First-principles data

## tetragonal Mg4Li3NaSb4O16 (space group I-42d)
r2SCAN meta-GGA results
theoretical density: 4.54 g/cm^3
energy above the convex hull of competing phases: 19 meV atom⁻¹
E_coh: 4.60 eV per atom